MoTaS4, free-standing 2D crystal, isotropic in-plane strain of -1.6%; optB86b-vdW; work function: 6.07 eV
NbMoS3Se, sheet; LDA (remark: doubtful); work function: 6.20 eV
ReSeTe, free-standing 2D crystal, cell parameters taken from WSeTe; PBE (remark: doubtful); work function: 3.74 eV
Ga2SeTe2, free-standing 2D crystal, cell parameters taken from Sc2SeTe2; revPBE; work function: 5.27 eV
ReMo2S3Se3, free-standing 2D crystal; PBEsol (remark: doubtful); work function: 4.06 eV
WVSSe3, sheet, on the lattice of WMoSSe3; PBEsol (remark: doubtful); work function: 5.32 eV
ZrTiNTe2, free-standing 2D crystal, isotropic in-plane strain of -0.75%; PBEsol (remark: doubtful); work function: 4.37 eV
WNbSe4, free-standing 2D crystal; r2SCAN; work function: 5.50 eV
MoWO6, free-standing 2D crystal; PBE (remark: doubtful); work function: 7.88 eV
NbSSe, free-standing 2D crystal; PBE (remark: doubtful); work function: 5.62 eV
VS2, free-standing 2D crystal, isotropic in-plane strain of +2.4%; r2SCAN (remark: doubtful); work function: 5.54 eV
WMoReS6, sheet, +2.4% uniaxial strain in its plane, at right angles to a shortest lattice vector; PBEsol; work function: 4.32 eV
CoC2N2S2, sheet, +6% uniaxial strain in its plane, at right angles to a shortest lattice vector; PBE; work function: 5.07 eV
NiO, free-standing 2D crystal; PBEsol; work function: 5.02 eV
Ta2SiSe2, free-standing 2D crystal, cell parameters taken from Ta2SiS2; PBEsol; work function: 4.70 eV
Zr2PtHfTe8, free-standing 2D crystal; AM05; work function: 4.61 eV
SnCdSSe, sheet, on the lattice of SnGeSSe; HSEsol; work function: 3.87 eV
VHfSe4, free-standing 2D crystal, uniaxial ε = -1% along the shortest lattice translation; PBEsol; work function: 5.32 eV
TaSe2, free-standing 2D crystal; r2SCAN; work function: 5.53 eV
MoReSe4, sheet, +1.5% biaxial strain in its plane; r2SCAN; work function: 4.47 eV
TiSSe, free-standing 2D crystal, cell parameters taken from MoSSe; PBE (remark: doubtful); work function: 5.56 eV
CuC2N2Te2, free-standing 2D crystal; PW91 (remark: doubtful); work function: 4.03 eV
VSe2, sheet; PBEsol; work function: 5.03 eV
SnZrSe4, free-standing 2D crystal, +2% in-plane uniaxial strain perpendicular to the shortest lattice vector, other dimensions fixed; r2SCAN; work function: 6.10 eV
C, free-standing 2D crystal; PBE (remark: doubtful); work function: 4.29 eV
WTe2, free-standing 2D crystal, isotropic in-plane strain of +0.8%; PBE; work function: 4.42 eV
VHf3Se8, free-standing 2D crystal, isotropic in-plane strain of +1.6%; revPBE (remark: doubtful); work function: 5.17 eV
PdTa2S5Se, sheet, +1% uniaxial strain along a shortest lattice vector; PBEsol (remark: doubtful); work function: 5.48 eV
PbGeCTe, free-standing 2D crystal, isotropic in-plane strain of -1%; LDA (remark: doubtful); work function: 3.51 eV
Nb2InScS4Se4, free-standing 2D crystal, isotropic in-plane strain of +2%; PBEsol; work function: 5.58 eV
Sn2ZrHfSe8, free-standing 2D crystal, uniaxial strain of -2.4% in the sheet plane, transverse to the shortest primitive vector; HSE03 (remark: doubtful: the step to a band edge, which was taken from another method's bands, may not hold here); work function: 6.12 eV
NbWTe4, free-standing 2D crystal; LDA; work function: 5.07 eV